Formula	Symmetry	Theory	Result
Rb$_{4}$PtO$_{4}$ (rubidium platinum oxide)	I4/m, no. 87	HSE06	computed E$_{g}$^dir 1.30 eV
CsKPtP$_{2}$ (cesium potassium platinum phosphide)	Cmcm, no. 63	r²SCAN+rVV10	computed E$_{g}$^dir 0.96 eV; computed SOC-corrected band gap 0.84 eV
CaO2	C2/c	HSE06	computed E$_{g}$^dir 5.32 eV; computed SOC-corrected band gap 5.30 eV
orthorhombic perovskite ZnGeO$_{3}$	-	GW (G0W0@r²SCAN)	computed E$_{g}$^dir 4.45 eV; quasiparticle renormalization factor Z at the VBM 0.78; CBM quasiparticle weight Z 0.84; computed SOC-corrected band gap 4.45 eV; computed minimum direct band gap with spin-orbit coupling 4.45 eV
Sr$_{3}$CeTh$_{2}$As$_{6}$ (strontium cerium thorium arsenide)	C2/m, no. 12	HSE06	computed E$_{g}$^dir 1.24 eV; computed SOC-corrected band gap 0.77 eV; computed minimum direct band gap with spin-orbit coupling 1.10 eV
BaMnTcO6	P312	HSE06	computed E$_{g}$^dir 1.98 eV
RbNiI$_{3}$ (rubidium nickel iodide)	P6$_{3}$/mmc, no. 194	HSE06	computed E$_{g}$^dir 2.53 eV; computed SOC-corrected band gap 2.42 eV
Ba2As3	P21/c	HSE06	computed E$_{g}$^dir 1.28 eV; computed SOC-corrected band gap 1.18 eV
C$_{5}$HN$_{7}$	P2$_{1}$/c, no. 14	HSE06	computed E$_{g}$^dir 3.70 eV; computed SOC-corrected band gap 3.69 eV
Ba$_{4}$Mn$_{3}$O$_{7}$(BO$_{3}$)	Amm2, no. 38	HSE06	computed E$_{g}$^dir 2.54 eV
C17H17N3Zn	C2/c	HSE06	computed E$_{g}$^dir 2.67 eV; computed SOC-corrected band gap 2.65 eV
Ag2AlSbSe4	P1	HSE06	computed E$_{g}$^dir 1.72 eV; computed SOC-corrected band gap 1.31 eV; computed minimum direct band gap with spin-orbit coupling 1.61 eV